First-principles data

Within r2SCAN molecular dynamics, the recoil ejection of Cl from the surface of initially bare Cu(100), then modified (added Cl: 7.9 per nm²) (kick along the outward normal to the Cl atom, which has 4 Cl-Cu bonds to the surface and is outermost, 1.01 nm² cell at 0 K, one trajectory after a recoil of 3.582 eV) is found to have an increase in potential energy at t = 13.54 fs of 0.57 eV, an increase in potential energy at t = 25.32 fs of 1.25 eV, an increase in potential energy at t = 42.02 fs of 1.92 eV, an increase in potential energy at t = 62.39 fs of 2.39 eV, an increase in potential energy at t = 82.54 fs of 2.66 eV and an increase in potential energy at t = 109.22 fs of 2.79 eV. One impact of a neutral 50 eV Ar atom on silicon (100) (clean p(2×2) buckled-dimer starting surface, added fluorine coverage 13.5 nm⁻²) (tilted 55° from normal incidence, impact parameter 1.98 Å relative to F 1.0 Å above the top and 0.81 Å relative to F 0.9 Å above the top, 0 K, depth referenced to the highest host atom (negative above)) was studied in r2SCAN molecular dynamics (remark: one trajectory, not a mean), where its increase in potential energy at t = 26.2 fs equals 4.90 eV, its increase in potential energy at t = 30.9 fs equals 13.36 eV, its increase in potential energy at t = 44.8 fs equals 18.95 eV, its increase in potential energy at t = 72.6 fs equals 15.57 eV, its increase in potential energy at t = 92.5 fs equals 20.11 eV and its increase in potential energy at t = 122.6 fs equals 25.96 eV. One impact of a neutral 25 eV Cl atom on bare TiN(100) (incident along the normal, on a line that passes 1.08 Å from N at the top and 1.12 Å from Ti 0.2 Å below the top, slab at 0 K, depths below the host's highest atom, negative above it) was studied in r2SCAN molecular dynamics (remark: the total energy wasn't well conserved; one trajectory, not a mean), where its increase in potential energy at t = 41.5 fs equals 11.90 eV, its increase in potential energy at t = 63.1 fs equals 15.82 eV, its increase in potential energy at t = 98.7 fs equals 11.24 eV, its increase in potential energy at t = 128.5 fs equals 7.27 eV, its increase in potential energy at t = 144.7 fs equals 7.33 eV and its increase in potential energy at t = 183.3 fs equals 9.73 eV. Within r2SCAN molecular dynamics, one impact of a neutral 25 eV Ar atom on SiO₂ α-quartz (0001) with 9.7 geminal Si–OH per nm², following replacement of 9.7 OH per nm² with Cl (θ = 0° from the surface normal, impact parameter b = 1.93 Å (Cl, height 0.7 Å) and 0.54 Å (O, depth 1.4 Å), T_slab = 0 K, depth = 0 at the topmost host atom, negative above) (remark: the total energy wasn't well conserved; one trajectory, not a mean) is found to have an increase in potential energy at t = 1.2 fs of -0.02 eV, an increase in potential energy at t = 7.1 fs of 0.03 eV, an increase in potential energy at t = 13 fs of 0.43 eV, an increase in potential energy at t = 19 fs of 1.73 eV, an increase in potential energy at t = 25.1 fs of 3.44 eV and an increase in potential energy at t = 31.4 fs of 4.99 eV. The recoil ejection of Si from the surface of bare NiSi(010), in the setting Pnma, whose b is the shortest axis (kick along the outward normal to the Si atom, which has 4 Si-Ni and 1 Si-Si bonds to the surface and lies 0.01 Å below the highest atom, 1.13 nm² cell at 0 K, one trajectory after a recoil of 7.208 eV) was studied in r2SCAN molecular dynamics, where its increase in potential energy at t = 77.07 fs equals 5.47 eV, its increase in potential energy at t = 102.76 fs equals 5.81 eV and its increase in potential energy at t = 135.76 fs equals 6.05 eV. One impact of a neutral 50 eV Ar atom on clean (110) surface of tungsten (perpendicular impact on a slab at 0 K, lateral offsets of 1.57 and 1.69 Å from two uppermost W atoms, depth positive below the highest host atom and negative above) was studied in r2SCAN molecular dynamics (remark: one trajectory, not a mean), where its increase in potential energy at t = 0.8 fs equals -0.03 eV, its increase in potential energy at t = 5 fs equals 0.05 eV, its increase in potential energy at t = 9.2 fs equals 0.48 eV, its increase in potential energy at t = 13.4 fs equals 1.82 eV, its increase in potential energy at t = 17.7 fs equals 5.65 eV and its increase in potential energy at t = 22.4 fs equals 17.18 eV. The recoil ejection of Cl from the surface of Si₀.₅Ge₀.₅(100)-(2×1) with one H per dimer atom and 1.6 Cl per nm² substituted for H (outermost Cl coordinated to 1 Si of the surface, one run after a 4.993 eV kick straight out along the normal, lateral cell area 1.22 nm², 0 K) was studied in r2SCAN molecular dynamics, where its increase in potential energy at t = 10.19 fs equals 0.87 eV, its increase in potential energy at t = 22.5 fs equals 2.01 eV, its increase in potential energy at t = 35.7 fs equals 2.89 eV, its increase in potential energy at t = 53.3 fs equals 3.69 eV and its increase in potential energy at t = 77.5 fs equals 3.91 eV. Within r2SCAN molecular dynamics, the recoil ejection of O from the surface of Ir(111), with a quarter layer of O in fcc hollows (2×2) (individual trajectory of oxygen recoiling perpendicularly outward from the very top of the slab, initial kinetic energy 4.96 eV, 3 O–Ir bonds to the surface, 0 K, 1.02 nm² cell) is found to have an increase in potential energy at t = 7.31 fs of 1.44 eV, an increase in potential energy at t = 17.17 fs of 3.48 eV, an increase in potential energy at t = 32.47 fs of 4.22 eV and an increase in potential energy at t = 50.47 fs of 4.42 eV. The recoil ejection of ZrF from the surface of fluorinated monoclinic ZrO₂(001) surface with 7.5 bridging fluorine atoms per square nanometre (ZrF (bridging ligands included) given a 12.28 eV kick normal to and out of the surface, 4 Zr-O, 1 Zr-F and 1 F-Zr bonds to the surface, Zr lying 1.14 Å below the top atom, 1.07 nm² lateral cell, 0 K, one MD run) was studied in r2SCAN molecular dynamics (remark: may be off, as the trajectory didn't conserve energy well), where its increase in potential energy at t = 149.72 fs equals 8.42 eV and its increase in potential energy at t = 212.71 fs equals 8.99 eV. Within r2SCAN molecular dynamics, the recoil ejection of Ru from the surface of Ru(0001), with a full layer of H in fcc hollows (surface-normal outward recoil, Er = 8.639 eV, Ru with 9 Ru-Ru / 3 Ru-H bonds to the surface, 1.04 Å below the topmost atom, lateral cell 1.01 nm², 0 K, one trajectory) is found to have an increase in potential energy at t = 139.39 fs of 7.68 eV and an increase in potential energy at t = 185.59 fs of 7.74 eV. Within r2SCAN molecular dynamics, the recoil ejection of Au from the surface of clean (100) surface of gold (outermost Au atom (8 Au–Au bonds to the surface) given a recoil energy of 4.465 eV along the outward normal, 1.35 nm² cell, 0 K, single trajectory) is found to have an increase in potential energy at t = 24.9 fs of 0.32 eV, an increase in potential energy at t = 52.64 fs of 0.96 eV, an increase in potential energy at t = 83.38 fs of 1.67 eV, an increase in potential energy at t = 112.35 fs of 2.28 eV, an increase in potential energy at t = 154.35 fs of 3.00 eV and an increase in potential energy at t = 202.35 fs of 3.54 eV. The recoil ejection of AlF from the surface of α-Al₂O₃(11̄02) fluorinated with 8.2 nm⁻² terminal F and 8.2 nm⁻² bridging F (AlF given 15.79 eV along the outward surface normal as one unit, bound to the surface by 3 Al-O and 2 Al-F bonds, Al 1.57 Å beneath the top atom, 1.22 nm² cell, T = 0 K, one MD run) was studied in r2SCAN molecular dynamics, where its increase in potential energy at t = 6.67 fs equals 1.04 eV, its increase in potential energy at t = 13.58 fs equals 2.78 eV, its increase in potential energy at t = 21.04 fs equals 4.56 eV, its increase in potential energy at t = 28.03 fs equals 6.18 eV, its increase in potential energy at t = 37.32 fs equals 7.69 eV and its increase in potential energy at t = 47.78 fs equals 8.85 eV. The recoil ejection of GeCl from the surface of initially bare Ge(100), with buckled dimers (p(2×2)), then modified (added Cl: 6.3 per nm²) (kick along the outward normal to the group GeCl as a whole, which has 3 Ge-Ge bonds to the surface and whose Ge lies 2.03 Å below the highest atom, 1.28 nm² cell at 0 K, one trajectory after a recoil of 6.591 eV) was studied in r2SCAN molecular dynamics, where its increase in potential energy at t = 166.52 fs equals 4.69 eV and its increase in potential energy at t = 202.25 fs equals 4.95 eV. Within r2SCAN molecular dynamics, the recoil ejection of H from the surface of GaAs(110) with every top-layer Ga capped by one OH group and every top-layer As capped by one H (outermost H coordinated to 1 O of the surface, one run after a 6.189 eV kick straight out along the normal, lateral cell area 1.35 nm², 0 K) is found to have an increase in potential energy at t = 1.63 fs of 1.57 eV, an increase in potential energy at t = 3.69 fs of 3.69 eV, an increase in potential energy at t = 7.06 fs of 4.70 eV, an increase in potential energy at t = 12.51 fs of 5.07 eV and an increase in potential energy at t = 19.84 fs of 5.23 eV. The recoil ejection of Si from the surface of β-phase Si₃N₄(0001), clean and reconstructed (Si sitting 0.61 Å below the top atom, 4-fold coordinated to substrate N, one run after a 19.68 eV kick straight out along the normal, lateral cell area 1.50 nm², 0 K) was studied in r2SCAN molecular dynamics, where its increase in potential energy at t = 43.07 fs equals 13.23 eV, its increase in potential energy at t = 53.1 fs equals 14.03 eV, its increase in potential energy at t = 66.2 fs equals 15.00 eV, its increase in potential energy at t = 80.64 fs equals 15.87 eV and its increase in potential energy at t = 100.58 fs equals 15.81 eV. Within r2SCAN molecular dynamics, one impact of a neutral 25 eV Ar atom on fluorinated m-HfO₂(1̄11) slab with F coverage of 18.3 nm⁻² (tilted 55° from normal incidence, impact parameter 1.61 Å relative to F 1.2 Å above the top and 1.79 Å relative to F 0.3 Å above the top, 0 K, depth referenced to the highest host atom (negative above)) (remark: one trajectory, not a mean) is found to have an increase in potential energy at t = 178 fs of 8.39 eV. Within r2SCAN molecular dynamics, the recoil ejection of Ga(OH2) from the surface of initially bare amorphous InGaZnO₄, then with 12.0 HCl per nm² added (individual trajectory after a 20.41 eV surface-normal kick toward the vacuum on Ga(OH₂) as a whole, linked to the slab by 4 Ga–O bonds, its Ga located 6.90 Å below the uppermost atom, 1.16 nm² cell at 0 K) (remark: may be off, as the trajectory didn't conserve energy well; a learned potential made the glass) is found to have an increase in potential energy at t = 8 fs of 1.96 eV, an increase in potential energy at t = 16.69 fs of 4.73 eV, an increase in potential energy at t = 25.59 fs of 5.91 eV, an increase in potential energy at t = 36.77 fs of 7.08 eV, an increase in potential energy at t = 50.63 fs of 7.63 eV and an increase in potential energy at t = 63.56 fs of 9.13 eV. The recoil ejection of MoCl2 from the surface of MoS₂ monolayer with S partially exchanged for Cl (2.9 × 10¹⁴ cm⁻²) (outward-normal kick to the whole MoCl₂ group incl. shared ligands, 4 Mo-S and 4 Cl-Mo bonds to the surface, Mo 1.90 Å below the highest atom, 1.40 nm² cell, 0 K, one trajectory, 13.12 eV recoil) was studied in r2SCAN molecular dynamics, where its increase in potential energy at t = 159.54 fs equals 8.52 eV, its increase in potential energy at t = 199.58 fs equals 8.09 eV, its increase in potential energy at t = 242.05 fs equals 9.03 eV and its increase in potential energy at t = 297.26 fs equals 9.27 eV. The recoil ejection of O from the surface of initially bare cubic TaN(100), then modified (added O: 7.8 per nm²) (individual trajectory of oxygen recoiling perpendicularly outward from the very top of the slab, initial kinetic energy 11.1 eV, 2 O–Ta bonds to the surface, 0 K, 0.77 nm² cell) was studied in r2SCAN molecular dynamics, where its increase in potential energy at t = 54.72 fs equals 9.07 eV. Within r2SCAN molecular dynamics, the recoil ejection of Mo from the surface of initially adsorbate-free Mo(100) slab with S added at an areal density of 5.1 nm⁻² (surface-normal outward recoil, Er = 7.681 eV, Mo with 9 Mo-Mo / 2 Mo-S bonds to the surface, 1.06 Å below the topmost atom, lateral cell 0.79 nm², 0 K, one trajectory) is found to have an increase in potential energy at t = 14.66 fs of 1.12 eV, an increase in potential energy at t = 27.67 fs of 2.33 eV, an increase in potential energy at t = 45.41 fs of 3.37 eV, an increase in potential energy at t = 65.81 fs of 4.49 eV, an increase in potential energy at t = 85.69 fs of 5.15 eV and an increase in potential energy at t = 115.42 fs of 5.83 eV. The recoil ejection of MgF from the surface of (100) surface of MgO, initially bare, where 11.4 O per nm² are each replaced by 2 F (collective kick of the MgF unit (shared ligands in) along the surface normal, outward, 4 Mg–F and 1 F–Mg bonds to the surface, Mg at −0.45 Å relative to the highest atom, 1.41 nm² cell, 0 K, one 13.8 eV trajectory) was studied in r2SCAN molecular dynamics, where its increase in potential energy at t = 6.96 fs equals 0.91 eV, its increase in potential energy at t = 14.26 fs equals 2.49 eV, its increase in potential energy at t = 20.67 fs equals 3.89 eV, its increase in potential energy at t = 28.68 fs equals 5.28 eV, its increase in potential energy at t = 38.25 fs equals 6.42 eV and its increase in potential energy at t = 49.17 fs equals 7.22 eV. The recoil ejection of Cl from the surface of initially adsorbate-free Al(111) slab with Cl added at an areal density of 14.5 nm⁻² (outermost Cl coordinated to 1 Al of the surface, one run after a 4.307 eV kick straight out along the normal, lateral cell area 0.83 nm², 0 K) was studied in r2SCAN molecular dynamics, where its increase in potential energy at t = 254.03 fs equals 2.48 eV and its increase in potential energy at t = 347.09 fs equals 2.56 eV. The recoil ejection of Zn from the surface of bare wurtzite ZnO(10-10) (kick 50° from the outward normal at a random open azimuth to the Zn atom, which has 3 Zn-O bonds to the surface and lies 0.34 Å below the highest atom, 1.34 nm² cell at 0 K, one trajectory after a recoil of 10.81 eV) was studied in r2SCAN molecular dynamics (remark: may be off, as the trajectory didn't conserve energy well), where its increase in potential energy at t = 14.52 fs equals 1.77 eV, its increase in potential energy at t = 29.77 fs equals 4.13 eV, its increase in potential energy at t = 45.56 fs equals 5.38 eV, its increase in potential energy at t = 65.9 fs equals 6.47 eV, its increase in potential energy at t = 94.42 fs equals 6.89 eV and its increase in potential energy at t = 127.39 fs equals 7.09 eV.